compound	symmetry	theory	result
Ba3GaS4Br	Pnma	r2SCAN+rVV10	average partial charge on barium by Bader partitioning 1.51 e; average partial charge on gallium by Bader partitioning 1.27 e; average partial charge on sulfur by Bader partitioning -1.25 e; average partial charge on bromine by Bader partitioning -0.80 e
Mg4Rh5Ir	P4/mmm	DFT-r2SCAN	average partial charge on magnesium by Bader partitioning 1.58 e; average partial charge on rhodium by Bader partitioning -1.24 e; average partial charge on iridium by Bader partitioning -0.15 e
BaCa3Ni	Pm-3m	DFT-r2SCAN	average partial charge on barium by Bader partitioning 0.63 e; average partial charge on calcium by Bader partitioning 1.02 e; average partial charge on nickel by Bader partitioning -3.69 e
Sc6MoO12	R-3	DFT-r2SCAN	average partial charge on scandium by Bader partitioning 2.11 e; average partial charge on molybdenum by Bader partitioning 2.92 e; average partial charge on oxygen by Bader partitioning -1.30 e
Y2IrPtAl4	Amm2	DFT-r2SCAN	average partial charge on yttrium by Bader partitioning 1.69 e; average partial charge on iridium by Bader partitioning -4.35 e; average partial charge on platinum by Bader partitioning -3.97 e; average partial charge on aluminum by Bader partitioning 1.24 e
Y5Zn2In	I4/mcm	DFT-r2SCAN	average partial charge on yttrium by Bader partitioning 1.33 e; average partial charge on zinc by Bader partitioning -2.02 e; average partial charge on indium by Bader partitioning -2.51 e
Sr3Pd2Sb4	C2/m	r2SCAN+rVV10	average partial charge on strontium by Bader partitioning 1.43 e; average partial charge on palladium by Bader partitioning -0.81 e; average partial charge on antimony by Bader partitioning -0.67 e
C2H6P2S6	P21/c	r2SCAN+rVV10	average partial charge on carbon by Bader partitioning -0.16 e; average partial charge on hydrogen by Bader partitioning 0.08 e; average partial charge on phosphorus by Bader partitioning 1.64 e; average partial charge on sulfur by Bader partitioning -0.57 e
Y2MnNiGe4	Amm2	DFT-r2SCAN	average partial charge on yttrium by Bader partitioning 1.70 e; average partial charge on manganese by Bader partitioning 0.16 e; average partial charge on nickel by Bader partitioning -0.51 e; average partial charge on germanium by Bader partitioning -0.76 e
Nb2P	Pmma	DFT-r2SCAN	average partial charge on niobium by Bader partitioning 0.80 e; average partial charge on phosphorus by Bader partitioning -1.60 e
Al(SO4)(OH)·3H2O	P-1	r2SCAN+rVV10	average partial charge on aluminum by Bader partitioning 2.62 e; average partial charge on hydrogen by Bader partitioning 0.66 e; average partial charge on sulfur by Bader partitioning 4.10 e; average partial charge on oxygen by Bader partitioning -1.42 e
CaPdBi	F-43m	r2SCAN+rVV10	average partial charge on calcium by Bader partitioning 1.38 e; average partial charge on palladium by Bader partitioning -0.92 e; average partial charge on bismuth by Bader partitioning -0.46 e